DFT results

Crystal	Space group	Case	Functional	Result
RbLaIn2Cl6	R3	+1.6% biaxial strain in the (10-10) plane	HSE06	calculated minimum direct band gap 4.576 eV
InScYN3	Imm2	-1% biaxial strain parallel to (001)	RS-DDH	calculated minimum direct band gap 2.338 eV
ZrHfBa2O6	Fm-3m	under an applied pressure of 10 GPa	LDA	calculated minimum direct band gap 3.350 eV
Tl3TeBr	C2/m	-	evGW@r²SCAN	calculated minimum direct band gap 1.513 eV
AlSiS	R-3m	at 1 GPa	rev-vdW-DF2	calculated minimum direct band gap 1.431 eV
ZrGeO4	Cmmm	biaxially strained by +1.6% in the (010) plane, cell otherwise fixed	LMBJ	calculated minimum direct band gap 2.909 eV
CdSiF6	R-3	-	DD-PBE0	calculated minimum direct band gap 11.59 eV
B3As2Sb	Imm2	+1.2% biaxial strain parallel to (010)	r²SCANh	calculated minimum direct band gap 2.090 eV
MgSn3O4	Amm2	[010], [100] shear strain component = +3%	LDA (VWN)	calculated minimum direct band gap 2.066 eV
TlRbS	P3m1	-	PBEsol+D3	calculated minimum direct band gap 1.600 eV
Na3As-type Li3P	-	under an applied pressure of 3 GPa	GW (G0W0@PBEsol)	calculated minimum direct band gap 2.932 eV
BeGaAlSe4	I-4	+1.6% biaxial strain in the (001) plane	HSE06	calculated minimum direct band gap 2.644 eV; energy relative to the unstrained structure 2.782 meV/atom; average of the two in-plane principal stresses (tension taken as positive) 1.211 GPa